Calculated properties

We ran r2SCAN+rVV10 on Br4 Mg1 Rb2 [I4/mmm] and found that its magnetic moment per atom is 0.0 Bohr magnetons per atom.
When β-silver orthovanadate is calculated with r2SCAN+rVV10, the magnetic moment per atom is 0.0 Bohr magnetons per atom.
When Ge24 Sb1 Sc4 V23 [C2] is calculated with DFT (r2SCAN), the magnetic moment per atom is 0.0 Bohr magnetons per atom.
We ran r2SCAN+rVV10 on Bi8 Te9 [R-3m] and found that its magnetic moment per atom is 0.0 Bohr magnetons per atom.